{"compound": "Fe2Sb3", "space_group": "R-3c", "system": "+0.75% biaxial strain in the (0001) plane", "method": "DFT-PBEsol", "magnetic moment [Bohr magnetons per atom]": 0.2}